[r2SCAN+rVV10] Cu4OSe [P-43m]: mean electron effective mass = 0.51 m_e
[GGA-PBEsol] SrBa3Cl8 [Pm-3m]: mean electron effective mass = 0.61 m_e
[RPBE] Al3PAs2 [I-4m2] (remark: doubtful): mean electron effective mass = 0.33 m_e
[r2SCAN meta-GGA] BaNbSbO6 [P312]: mean electron effective mass = 0.72 m_e
[GGA-PBE] Sc4O3S3 [R32]: mean electron effective mass = 1.96 m_e
[PBEsol+D3] SiGe5N8 [R-3m]: mean electron effective mass = 0.38 m_e
[r2SCAN+rVV10] plumbous bromide (PbBr2) [P6_3mc], free-standing 2D crystal, 2 layers: mean electron effective mass = 0.33 m_e
[GGA-PBE] Ga5SbP3As [P1]: mean electron effective mass = 0.05 m_e
[LDA (VWN)] beta-zirconium chloronitride, free-standing 2D crystal, 2 layers: mean electron effective mass = 0.59 m_e
[r2SCAN+D3(BJ)] CdCl2 [R-3m], sheet, 5 layers: mean electron effective mass = 0.38 m_e
[r2SCAN meta-GGA] CdZn3S2SeTe [Cm]: mean electron effective mass = 0.16 m_e
[revPBE] SnTiSrBaO6 [I-4]: mean electron effective mass = 0.47 m_e
[GGA-PBE] W3S4Se2 [Cm]: mean electron effective mass = 0.52 m_e
[PBEsol+D3] BaSeS3 [P2_1/m]: mean electron effective mass = 0.40 m_e
[revPBE+D3(BJ)] Ga3In3Se4Te2 [Cm], free-standing 2D crystal, 1 layer: mean electron effective mass = 0.18 m_e
[r2SCAN meta-GGA] Mg2Cd2ZnHgTe6 [C2]: mean electron effective mass = 0.12 m_e